| Crystal | Functional | Remark | 298 K reaction enthalpy [kJ/mol] |
|---|---|---|---|
| gas-phase reaction V(vinyl)4 → VH(vinyl)3 + C2H2 | CCSD(T)//PBE0-D3(BJ) | not checked against measurements | 159.5 |